Calculated properties

In₂AlSb₃(100) in I4̄m2 (6.9 Å thick) was studied in PET-OMAD-S (machine-learned potential), where its specific surface energy equals 0.49 J/m^2.
ZrTiGeSi₃(100) in C2 (8.6 Å thick) was studied in PET-MAD-S 1.6 (machine-learned potential), where its specific surface energy equals 1.46 J/m^2.
Pt₆STe₅(010) in Cm (5.8 Å thick) was studied in DFT-PBEsol, where its specific surface energy equals 1.13 J/m^2.
Within PBE+D3(BJ), the (11-20) surface of CuPt-ordered GaAlAs2 in R3m (8.1 Å film) (remark: doubtful: it includes the strain energy of another functional's geometry) is found to have a specific surface energy of 0.86 J/m^2.
Within DFT (r2SCAN), W₂MoGe₂Si₄(100) in Fmm2 (9.2 Å thick) is found to have a specific surface energy of 2.18 J/m^2.
The (010) surface of CoAl7 in C2/m (5.7 Å film) was studied in DFT-PBEsol, where its specific surface energy equals 1.24 J/m^2.
Within MACE-MPA-0+D3(BJ) (machine-learned potential), the (11-20) surface of GaAl4PSb4 in R3m (6.4 Å film) is found to have a specific surface energy of 0.68 J/m^2.
B₂CS(112̄0) in R3m (8.7 Å thick) was studied in PET-OMAD-S (machine-learned potential), where its specific surface energy equals 1.19 J/m^2.
Within MACE-MPA-0 (machine-learned potential), YScIn₂N₄(112̄0) in R3̄m (5.0 Å thick) is found to have a specific surface energy of 1.74 J/m^2.
The (010) surface of Ir3Pt in Pmmn (7.7 Å film) was studied in DFT-PBEsol, where its specific surface energy equals 3.04 J/m^2.
Within MACE-MPA-0 (machine-learned potential), CoNiGeSi(010) in Pmc2₁ (11.6 Å thick) is found to have a specific surface energy of 2.07 J/m^2.
FePd(112̄0) in R3̄m (6.8 Å thick) was studied in MACE-MPA-0 (machine-learned potential), where its specific surface energy equals 1.66 J/m^2.
ordered ZnS₀.₅Se₀.₅(112̄0) in P3m1 (7.8 Å thick) was studied in PET-OMAD-S+D3(BJ) (machine-learned potential), where its specific surface energy equals 0.65 J/m^2.
ordered Cd₀.₅Zn₀.₅S(112̄0) in R3m (3.9 Å thick) was studied in DFT-PBEsol, where its specific surface energy equals 0.36 J/m^2.
Ga₂InN₃(101̄0) in P3̄m1 (10.7 Å thick) was studied in revPBE (remark: doubtful: it includes the strain energy of another functional's geometry), where its specific surface energy equals 1.63 J/m^2.
Within SevenNet-l3i5 (machine-learned potential), ordered Ta₀.₅Nb₀.₅C(112̄0) in P6̄m2 (9.1 Å thick) is found to have a specific surface energy of 2.18 J/m^2.
Within PET-OMat-S (machine-learned potential), the (11-20) surface of TiWC2 in R-3m (7.6 Å film) is found to have a specific surface energy of 2.63 J/m^2.
In₂Ga₂AlAs₅(112̄0) in R3m (4.2 Å thick) was studied in DFT (r2SCAN) (remark: doubtful: it includes the strain energy of another functional's geometry), where its specific surface energy equals 0.51 J/m^2.
The (100) surface of Pt2GeSi in Pmn21 (5.5 Å film) was studied in MACE-MPA-0 (machine-learned potential), where its specific surface energy equals 1.19 J/m^2.
The (11-20) surface of wurtzite ZnS in P63mc (7.7 Å film) was studied in DFT (r2SCAN), where its specific surface energy equals 0.49 J/m^2.
rutile-type IrO₂(100) (13.5 Å thick) was studied in DFT-PBEsol, where its specific surface energy equals 2.25 J/m^2.
Within EAM (force field), Ta₂WMo₂(100) in C2/m (13.0 Å thick) is found to have a specific surface energy of 2.38 J/m^2.
Ge₂Sc₂Se₂Te₃(010) in Cm (11.4 Å thick) was studied in DFT-PBEsol, where its specific surface energy equals 0.23 J/m^2.
WGeSi(110) in P4/mmm (9.2 Å thick) was studied in DFT-PBEsol, where its specific surface energy equals 2.19 J/m^2.
Within DFT-PBE, the (100) surface of AuCuSn8 in C222 (6.7 Å film) is found to have a specific surface energy of 0.37 J/m^2.
Within DFT-PBE, the (100) surface of Co3Pd in Imm2 (7.7 Å film) (remark: doubtful: it includes the strain energy of another functional's geometry) is found to have a specific surface energy of 2.04 J/m^2.
NiAs-type VP(101̄0) (8.0 Å thick) was studied in DFT-PBEsol, where its specific surface energy equals 1.90 J/m^2.
ilmenite-type LiNbO₃(0001) in R3̄ (18.5 Å thick) was studied in MACE-MPA-0 (machine-learned potential), where its specific surface energy equals 0.36 J/m^2.
CSi₇(010) in Cm (5.4 Å thick) was studied in DFT-PBEsol, where its specific surface energy equals 1.24 J/m^2.
The (110) surface of WMoSi4 in Cmme (3.9 Å film) was studied in WC (remark: doubtful: it includes the strain energy of another functional's geometry), where its specific surface energy equals 2.71 J/m^2.
Within DFT-PBE, ordered TiSi₁.₅Ge₀.₅(100) in C2 (6.4 Å thick) is found to have a specific surface energy of 1.72 J/m^2.
Within DFT (r2SCAN), B2 FeRh(110) (6.3 Å thick) (remark: doubtful: it includes the strain energy of another functional's geometry) is found to have a specific surface energy of 2.11 J/m^2.